* a single Pd adatom at a B step (with a triangular microfacet) of Rh(111): transition-state theory on RPBE with PBEsol's prefactor (remark: the same calculation in r2SCAN+rVV10 missed its lab check on barriers) jump rate per path over the step edge to the lower terrace at 25 °C 9900 s⁻¹, jump rate per path over the step edge to the lower terrace at 100 °C 430000 s⁻¹, jump rate per path over the step edge to the lower terrace at 250 °C 3.2e+07 s⁻¹, jump rate per path over the step edge to the lower terrace at 400 °C 3.6e+08 s⁻¹